ZrPo (P63/mmc)
functional: PBEsol+SOC
Fermi velocity averaged over the Fermi surface: 1.661 10⁵ m/s

LiZrPt2 (P4/mmm), on the lattice of LiNbPt2
functional: HSE
remark: doubtful
Fermi velocity averaged over the Fermi surface: 8.127 10⁵ m/s

Au2AgSb (P4/mmm)
functional: SCAN
remark: doubtful
Fermi velocity averaged over the Fermi surface: 7.138 10⁵ m/s

MgSe2 (P-3m1)
functional: rev-vdW-DF2
Fermi velocity averaged over the Fermi surface: 3.924 10⁵ m/s
energy relative to the Pa-3 phase: 401.2 meV per atom

ReMn2Ga (Fm-3m)
functional: r2SCAN+rVV10
Fermi velocity averaged over the Fermi surface: 2.734 10⁵ m/s

TiNi2Pt (P4/mmm), +3% biaxial strain in the (001) plane
functional: LDA
Fermi velocity averaged over the Fermi surface: 1.608 10⁵ m/s

AuCu I, +1.6% uniaxial strain along [110]
functional: HSE
remark: doubtful
Fermi velocity averaged over the Fermi surface: 11.50 10⁵ m/s

Ag2NiAu (P4/mmm), at 3 GPa
functional: TPSS
Fermi velocity averaged over the Fermi surface: 4.691 10⁵ m/s

MgAg2Zn (P4/mmm)
functional: LDA
remark: doubtful
Fermi velocity averaged over the Fermi surface: 12.68 10⁵ m/s

hcp platinum (P63/mmc)
functional: MS-PBEl
Fermi velocity averaged over the Fermi surface: 4.117 10⁵ m/s
ΔE vs. FCC: 66.67 meV per atom

NiAs-type scandium monotelluride, -1% biaxial strain in the (10-10) plane
functional: GGA-PBEsol
remark: doubtful
Fermi velocity averaged over the Fermi surface: 3.144 10⁵ m/s

Ag2NiSn (P3m1)
functional: LAK
remark: doubtful
Fermi velocity averaged over the Fermi surface: 6.009 10⁵ m/s